Computed values

We ran DFT (PBEsol) on HfMn₂Ni₉ intermetallic [P4/mmm] (under uniaxial strain of -0.75% in the [100] direction) and found that its density of states within about 0.4 eV of the Fermi energy is 0.951 states/eV per atom, its spin polarization ratio near the Fermi energy is 16.80 %, its largest single-site spin moment (m_max) is 3.156 Bohr magnetons, its strain-induced change in total energy is 0.385 meV atom⁻¹ and its uniaxial stress (+ tensile, − compressive) is -1.319 GPa.

We ran SevenNet-0 (machine-learned potential) on SnZr₂SrBa₂O₉ [P-3m1] and found that its E_f is -2.93 eV per atom.

We ran r2SCAN+rVV10 on C₂N₂Te₃ [Pnma] (at 0.5 GPa) (remark: doubtful) and found that its harmonic mean of the directional hole effective masses is 0.765 m_0.

When Y₄GeBiSe₂ [Imma] (ε_biax = -3% in the (001) plane, all other strains zero) is calculated with optPBE-vdW, the calculated band gap E_g is 0.00 eV.

When Hf₄Fe₃Pt intermetallic [P4/mmm] is calculated with DFT-LDA, the density of states within about 0.2 eV of the Fermi energy is 0.560 states/eV per atom.

When magnesium ruthenium nickel carbide (MgRuNi₂C) [P4/mmm] is calculated with WC, the density of states within about 0.2 eV of the Fermi energy is 0.297 states/eV per atom.

We ran r2SCAN meta-GGA on Zn4Be3S6Se [R3m] and found that its harmonic mean of the directional hole effective masses is 0.557 m_0.

We ran SevenNet-l3i5 (machine-learned potential) on CrRh₄RuAl₂ intermetallic [P4/mmm] and found that its lowest optical phonon frequency at Γ (imaginary shown as negative) is 60.95 cm-1.

When C10H12N4O5Te [P1] is calculated with rVV10, the lowest optical phonon frequency at Γ (imaginary shown as negative) is 60.88 cm-1.

We ran r2SCAN meta-GGA on Zn₃CdS₃Se [R3m] and found that its D_calc is 5.620 g/cc, its mean nearest-neighbor separation is 2.582 Å, its unit cell dimension a is 3.688 Å, its unit-cell parameter c is 36.40 Å and its mean Zn-site bond distance (CN = 6) is 2.585 Å.

We ran DFT (PBEsol) on SrMgCoGa₂ intermetallic [P4/mmm] (ferromagnetic) and found that its unit cell dimension a is 4.602 Å, its unit-cell parameter c is 4.768 Å, its D_calc is 5.102 g/cc and its mean nearest-neighbor separation is 2.508 Å.

We ran PET-OMat-S (machine-learned potential) on Ca₂LiAuIn₄ intermetallic [Amm2] and found that its shear modulus (VRH average) is 19.37 GPa, its VRH Young's modulus is 50.36 GPa, its Poisson's ratio (Voigt–Reuss–Hill average) is 0.300, its polycrystalline longitudinal elastic wave velocity v_l is 3.288 km/s, its transverse acoustic velocity v_T in polycrystalline form is 1.757 km/s and its Debye temperature (elastic) is 200.9 K.